Compound & System & Functional & Remark & E_B(Mo 3d5/2) (E_F = 0, calibrated to one experimental line) [eV] & Binding energy offset of the molybdenum 3d5/2 photoemission peak from the substrate's own peak [eV] \\
\hline
bare (110)-oriented molybdenum surface & Mo atom (bonded to 2 O and 2 Cl, and to 2 Mo of the surface) of intact adsorbed MoO2Cl2, adsorption density 0.89 nm⁻² & PBEsol ΔSCF on r2SCAN+rVV10 geometries & its lab check passed, but had no case like this; partly dissociated, with a bond stretched by over 18%; at best metastable, as a reacted form is lower; less sure for a transition metal in a compound & 228.09 & 0.20 \\